Compound & System & Theory & Remark & Result \\
\hline
initially bare monoclinic HfO2(-111), after adsorbing 10.7 HBr per nm² & 1.31 nm² cell & r2SCAN+rVV10 & a rebuilt layer, which a real surface needn't reach; from a provisional projection & initial-state average ICOHP of the back bonds to O left unbroken, for surface Hf that gains 1 added Br neighbours -4.41 eV; final-state average ICOHP of the unbroken back bonds to O of surface Hf atoms having 1 added Br neighbours -4.54 eV \\
initially bare amorphous InGaZnO₄ slab with 6.0 O/nm² removed and 2 Br added in place of each & 1.16 nm² supercell & r2SCAN+rVV10 & a rebuilt layer, which a real surface needn't reach; from a provisional projection; one patch of a glass that a learned potential made & initial-state average ICOHP of the back bonds to O left unbroken, for surface Zn that gains 1 added Br neighbours -2.07 eV; final-state average ICOHP of the unbroken back bonds to O of surface Zn atoms having 1 added Br neighbours -1.68 eV \\
α-Al₂O₃(0001) (initially bare) after replacement of 0.7 O/nm² with 2 Cl per O & 1.37 nm² supercell & r2SCAN+rVV10 & from a provisional projection & initial-state average ICOHP of the back bonds to O left unbroken, for surface Al that gains 1 added Cl neighbours -6.94 eV; final-state average ICOHP of the unbroken back bonds to O of surface Al atoms having 1 added Cl neighbours -5.85 eV \\
surface obtained by adsorbing 7.8 HCl per nm² on the bare (101) face of anatase TiO₂ & 1.16 nm² supercell & r2SCAN+rVV10 & from a provisional projection & initial-state average ICOHP of the back bonds to O left unbroken, for surface Ti that gains 1 added Cl neighbours -4.78 eV; final-state average ICOHP of the unbroken back bonds to O of surface Ti atoms having 1 added Cl neighbours -4.04 eV \\
rearranged form of α-cristobalite SiO2(101) with NH2, after replacing 1.2 NH2 per nm² by Cl & 1.63 nm² supercell & r2SCAN+rVV10 & from a provisional projection; the surface is metastable, as it has a lower form & initial-state average ICOHP of the back bonds to O left unbroken, for surface Si that gains 1 added Cl neighbours -8.89 eV; final-state average ICOHP of the unbroken back bonds to O of surface Si atoms having 1 added Cl neighbours -8.97 eV \\
HBr/β-Ga₂O₃(010) (reconstructed, initially bare, HBr coverage 5.1 nm⁻²) & 1.37 nm² supercell & r2SCAN+rVV10 & a rebuilt layer, which a real surface needn't reach; from a provisional projection & initial-state average ICOHP of the back bonds to O left unbroken, for surface Ga that gains 1 added Br neighbours -4.55 eV; final-state average ICOHP of the unbroken back bonds to O of surface Ga atoms having 1 added Br neighbours -5.02 eV \\
surface obtained by adsorbing 3.4 HF per nm² on the bare (111) face of bixbyite-structured In₂O₃ & 1.78 nm² supercell & r2SCAN+rVV10 & a rebuilt layer, which a real surface needn't reach; from a provisional projection & initial-state average ICOHP of the back bonds to O left unbroken, for surface In that gains 1 added F neighbours -3.75 eV; final-state average ICOHP of the unbroken back bonds to O of surface In atoms having 1 added F neighbours -3.50 eV \\
hydroxylated monoclinic ZrO2(-111), with 4.5 bridging OH per nm², after replacing 1.5 OH per nm² by Br & 1.33 nm² cell & r2SCAN+rVV10 & from a provisional projection & initial-state average ICOHP of the back bonds to O left unbroken, for surface Zr that gains 1 added Br neighbours -3.87 eV; final-state average ICOHP of the unbroken back bonds to O of surface Zr atoms having 1 added Br neighbours -4.01 eV \\
H-adsorbed wurtzite ZnO(101̄0) (8.9 atoms/nm², initially bare) & 1.34 nm² supercell & r2SCAN+rVV10 & from a provisional projection & initial-state average ICOHP of the back bonds to O left unbroken, for surface Zn that gains 1 added H neighbours -2.41 eV; final-state average ICOHP of the unbroken back bonds to O of surface Zn atoms having 1 added H neighbours -1.51 eV \\